Compound; Space group; Theory; Remark; Energy of mixing ΔE_mix (reference states: Ca6Sn2NF and Ca6Si2NF, both in space group Fm-3m) [meV per atom]
Ca6SnSiNF; No. 216; r2SCAN+SOC; doubtful: the cell and its end members may not have kept one structure; 5.726